Calculated properties

| Formula | Symmetry | Theory | Result |
|---|---|---|---|
| Ba<sub>3</sub>Au<sub>4</sub>Sn<sub>4</sub> | Immm | r²SCAN | product of resistivity and electron mean free path along the least favourable axis 60.1 ×10⁻¹⁶ Ω m² |
| Rh<sub>2</sub>CuSn<sub>4</sub> | R-3m | r²SCAN | product of resistivity and electron mean free path along the least favourable axis 22.7 ×10⁻¹⁶ Ω m² |
| Cr<sub>4</sub>N | I4<sub>1</sub>md | r²SCAN | product of resistivity and electron mean free path along the least favourable axis 39.3 ×10⁻¹⁶ Ω m² |
| La<sub>2</sub>Pd<sub>4</sub>AuSi<sub>3</sub> | P-4m2 | r²SCAN | product of resistivity and electron mean free path along the least favourable axis 24.8 ×10⁻¹⁶ Ω m² |
| Mn<sub>3</sub>Rh<sub>4</sub>Cu | Pmmm | r²SCAN | product of resistivity and electron mean free path along the least favourable axis 62.0 ×10⁻¹⁶ Ω m² |
| Sr<sub>2</sub>MgIr<sub>2</sub>Ga | Ibam | r²SCAN | product of resistivity and electron mean free path along the least favourable axis 99.3 ×10⁻¹⁶ Ω m² |
| Gd2CCl | R-3m | r²SCAN | product of resistivity and electron mean free path along the least favourable axis 57.1 ×10⁻¹⁶ Ω m²; transport spin polarisation 15 % |
| Ti<sub>2</sub>PdIn | P4/mmm | r²SCAN | product of resistivity and electron mean free path along the least favourable axis 36.4 ×10⁻¹⁶ Ω m² |
| Y<sub>2</sub>Ir<sub>5</sub>AlB<sub>2</sub> | P4/mbm | r²SCAN | product of resistivity and electron mean free path along the least favourable axis 70.2 ×10⁻¹⁶ Ω m² |
| Mg<sub>6</sub>RuTe<sub>2</sub> | P-62m | r²SCAN | product of resistivity and electron mean free path along the least favourable axis 64.9 ×10⁻¹⁶ Ω m²; transport spin polarisation 27 % |
| Fe<sub>2</sub>AlSi | P4/mmm | r²SCAN | product of resistivity and electron mean free path along the least favourable axis 10.0 ×10⁻¹⁶ Ω m²; transport spin polarisation -16 % |
| SrZnGa<sub>3</sub> | I-4m2 | r²SCAN | product of resistivity and electron mean free path along the least favourable axis 29.5 ×10⁻¹⁶ Ω m² |